Simulation summary

Calculations on the Mn_Ga–Li_i complex in wurtzite GaN (P63mc, #186) (charge 0, spin 5/2, about Cs symmetry, nucleus: Ga with 4 N at 1.92 to 1.96 Å, 3.18 Å from the atom with the most spin, mean of 2 alike) with PBEsol on HSE06 geometries yield an e²qQ/h for ⁶⁹Ga of -8.94 MHz and a ∫(ρ↑ − ρ↓) dV over the atom's Voronoi cell of 0.014 electrons. With DD-PBE0 on HSE06 geometries, we obtain for C on O's site in beta-Ga2O3 (C2/m) (charge -1, spin 1/2, on the O site with 3 Ga at a mean 1.87 Å, about Cs symmetry, nucleus: Ga with 6 O at 1.94 to 2.12 Å, 3.43 Å from the atom with the most spin) an e²qQ/h for ⁶⁹Ga of 13.7 MHz and a ∫(ρ↑ − ρ↓) dV over the atom's Voronoi cell of 0.000 electrons.